Q: What does rev-vdW-DF2 give for N2H4(a) → 2 NH2(a) over Ru(0001) (remark: not checked against measurements)?
A: The energy of reaction with all species adsorbed separately is -1.65 eV.

Q: What does r²SCAN+rVV10//rev-vdW-DF2 give for N2H4* dissociation to 2 NH2* on Mo(110) pre-covered with 6.2 Br atoms/nm² (lateral cell area: 1.12 nm²) (remark: not checked against measurements)?
A: The energy of reaction with all species adsorbed separately is -2.67 eV.